[AK13] Cs2KCuF6 (Fm-3m), -0.8% biaxial strain in the (111) plane: magnetization M = 0.2 μ_B/atom
[PBEsol] NiMn3Lu2Ge4 (C222, no. 21): magnetization M = 0.5 μ_B/atom
[SevenNet-0+D3(BJ) (machine-learned potential)] Sr4Sb2O (I4mm, no. 107), uniaxial strain ∥ [001]: -1% (remark: doubtful): strain energy per atom = 0.564 meV per atom, applied uniaxial stress (σ > 0 for tension) = -0.610 GPa
[r2SCAN] In2Mg6N (Fm-3m, no. 225): bulk elastic modulus = 56 GPa